Q: What does MACE-MPA-0 (machine-learned potential) give for Zn5MgS4Se2 (P3m1)?
A: The Voigt–Reuss–Hill shear modulus is 26.65 GPa, the Young's modulus (Voigt–Reuss–Hill average) is 69.76 GPa, the elastic stiffness constant C11 is 97.82 GPa, the elastic stiffness constant C12 is 46.52 GPa, the elastic stiffness constant C13 is 35.41 GPa and the elastic stiffness constant C33 is 117.7 GPa.

Q: What does DFT-PBEsol give for InAgCuTlCl6 (R3)?
A: The Voigt–Reuss–Hill shear modulus is 5.64 GPa, the Young's modulus (Voigt–Reuss–Hill average) is 15.29 GPa, the Γ-point frequency of the computational cell's topmost phonon branch is 267.4 cm-1, the Poisson's ratio (Hill) is 0.355, the longitudinal sound speed in the polycrystalline material is 2.429 km s⁻¹ and the isotropic aggregate VS is 1.151 km s⁻¹.

Q: What does PET-OMat-S (machine-learned potential) give for SnAg2Te3 (Cmc21)?
A: The Voigt–Reuss–Hill shear modulus is 10.72 GPa, the Young's modulus (Voigt–Reuss–Hill average) is 29.25 GPa, the Poisson's ratio (Hill) is 0.365, the longitudinal sound speed in the polycrystalline material is 2.961 km s⁻¹, the isotropic aggregate VS is 1.365 km s⁻¹ and the elastic Debye temperature θD is 140.6 K.

Task: estimate the SevenNet-l3i5 (machine-learned potential) result for YCuIn5 (P4/mmm).
Answer: Voigt–Reuss–Hill shear modulus 7.99 GPa, Young's modulus (Voigt–Reuss–Hill average) 22.79 GPa, elastic stiffness constant C11 61.62 GPa, elastic stiffness constant C12 47.60 GPa, elastic stiffness constant C13 45.35 GPa and elastic stiffness constant C33 60.84 GPa